Simulation summary

formula  system  method  remark  average clamped static dielectric constant  out-of-plane static permittivity at fixed strain, fourfold axis in plane  lowest principal clamped static permittivity ε^S  intermediate principal value of the clamped static dielectric tensor  ε_max^S (static, largest principal value)
P42/nmc tetragonal Hf0.5Zr0.5O2, Ba on 3.12% of cation sites, compensating O vacancies on 1.56% of O sites  lattice-matched to the polar phase's (001) plane under +2% biaxial strain, own minimum-energy orientation, cation disorder from a single Zr16Hf15BaO63 SQS  r²SCAN+rVV10  this method missed its lab check; the tetragonal cell is distorted, and is tetragonal only on average  35.5  41.9  22.5  38.6  45.4